Computed values

Compound & Space group & Theory & Remark & Result \\
\hline
KNa2PO3S & Cm & DFT-LDA & doubtful & hole effective mass mh* harmonically averaged over directions 3.501 m_e \\
lead tin telluride Pb5SnTe6 & P-3m1 & r2SCAN meta-GGA & doubtful & hole effective mass mh* harmonically averaged over directions 0.125 m_e \\
magnesium lanthanum niobium oxide Mg2LaNbO6 & R3 & DFT (PBEsol) & - & hole effective mass mh* harmonically averaged over directions 1.629 m_e; G_VRH 60.76 GPa; E_VRH 156.5 GPa; elastic stiffness c11 236.3 GPa; elastic stiffness c12 103.1 GPa \\
beryllium cadmium zinc selenide BeCdZn2Se4 & R3m & PBEsol+U & - & hole effective mass mh* harmonically averaged over directions 0.371 m_e \\